First-principles data

With DFT (PBE), we obtain for Zn2SeTe in #156 an atomic volume of 26.4 Å3/atom.
Calculations on KScTi2O6 in #38 with DFT (PBEsol) yield a formation enthalpy of -3.00 eV/atom.
Calculations on YHf2Zr in #25 (uniaxial [001] strain of +3.6%) with PET-MAD-S 1.6 (machine-learned potential) (remark: without LO-TO splitting) yield a highest Γ-point phonon frequency of 165 cm-1.
Calculations on BaSrZr2O6 in Pmm2 (-1.5% uniaxial strain along [001]) with PBEsol0 yield a calculated VBM–CBM gap of 5.46 eV.
With r2SCAN+rVV10, we obtain for a 2D slab of Pt3S3Te2Se (remark: doubtful) a CBM depth below vacuum of 3.96 eV.
Calculations on Al3As3N8 in #6 with DFT (PBEsol) yield a ρ_calc of 4.187 g/cm3, an average nearest-neighbor distance of 1.807 Å, a lattice constant a of 7.545 Å, a b lattice parameter of 3.070 Å, a cell parameter along the c axis of 7.985 Å and a ∠(a, c) of the conventional cell of 116.4 °.
With PET-OMat-S (machine-learned potential), we obtain for ZrVTe8 in #89 a bulk elastic modulus of 28 GPa.
With DFT (PBE), we obtain for WPbSi2O8 in #47 (P = 7.5 GPa) a lattice constant a of 2.983 Å, a b lattice parameter of 6.422 Å, a cell parameter along the c axis of 6.584 Å, a ρ_calc of 7.575 g/cm3, an average nearest-neighbor distance of 1.875 Å and an average distance from the W site to its 6 nearest neighbors of 1.973 Å.
With HSE06@PBE, we obtain for Pb3S2Se in #139 a calculated VBM–CBM gap of 0.75 eV.
Calculations on TiNbN2 in #141 with rev-vdW-DF2 yield a calculated VBM–CBM gap of 0.00 eV.
Calculations on AlPS2Te2 in #5 ((001)-plane biaxial strain: +3%, cell clamped out of plane) with PBE+D3 yield a calculated VBM–CBM gap of 0.80 eV.
Calculations on ScBP2 in P-3m1 with DFT (PBEsol) yield a density of states N(E) averaged over approximately E_F ± 0.2 eV of 0.270 states/eV per atom.
Calculations on Ba2MgIrO6 in Fm-3m with MACE-MPA-0 (machine-learned potential) yield an atomic volume of 13.8 Å3/atom.
With AM05, we obtain for TiGe in #194 a density of states N(E) averaged over approximately E_F ± 0.2 eV of 0.490 states/eV per atom and an average electron speed at the Fermi level of 3.231 10⁵ m/s.
Calculations on rutile titania ((001) in-plane biaxial strain of -0.75%) with DFT (PBEsol) yield a calculated minimum vertical band gap of 1.863 eV. Measurements on unstrained TiO2 (rutile, P42/mnm) find a smallest direct gap of 3.2 eV.
With DFT (PBE), we obtain for RbCaInP2 in #115 ((001) in-plane biaxial strain of +2.4%) an atomic volume of 36.7 Å3/atom.